Calculated properties

transition-state theory on PBEsol run on Ge/H/Si(100)-(2×1) (single Ge adatom, one H per dimer atom) (remark: the same calculation in r2SCAN+rVV10 missed its lab check on barriers; the prefactor is assumed, and may be tenfold off) finished: hopping rate per path in the easiest direction at 25 °C = 0.0022 s⁻¹, hopping rate per path in the easiest direction at 100 °C = 3.5 s⁻¹, hopping rate per path in the easiest direction at 250 °C = 17000 s⁻¹, hopping rate per path in the easiest direction at 400 °C = 2e+06 s⁻¹
r²SCAN+rVV10 run on acetylacetone (enol) adsorbed on bare amorphous HfO2, coverage 0.84 per nm², intact (remark: one small patch, and a learned potential made the glass; at best metastable, as a reacted form is lower in r2SCAN+rVV10) finished: net QTAIM charge of the adsorbate = -0.10 e, shift in the local vacuum level above the surface upon adsorption = -0.44 eV
LAK on r²SCAN geometries run on amorphous oxide with a metal composition of In:Ga:Zn = 2:1:3, Ga atom (bonded to 5 O; to 4 O without the defect; 3.41 Å from the defect) at interstitial H (charge -1; as a hydroxyl; nearest metals Zn at 2.4 Å, Ga at 2.5 Å, Ga at 2.5 Å, Ga at 2.6 Å and Zn at 3.3 Å) (remark: such values missed their lab check; a learned potential made the glass; metals trap two of the electrons, and in HSE06 such forms are almost never as stable as charge +1; includes a lasting rearrangement of the glass) finished: ⁷¹Ga quadrupole coupling constant (C_Q) = 16.0 MHz
PBEsol ΔSCF on HSE06 geometries run on monoclinic HfO₂(001) film on an amorphous SiO₂ substrate, Si atom (bonded to 3 O at 1.69 to 1.75 Å and 1 Hf at 2.69 Å; 1.4 Å from the defect's centre; 0.6 Å into the amorphous SiO2 from the interface) at an O vacancy (charge -1; spin moment 1 μB; 0.6 Å into the amorphous SiO2 from the interface) in a stack (remark: atoms' shifts narrowly missed their lab check; one small model of the interface; the mean of any spin-split line; the frozen core made Si's shifts 12% too large in test molecules) finished: defect-induced shift in the Si 2p binding energy of the same atom = -1.53 eV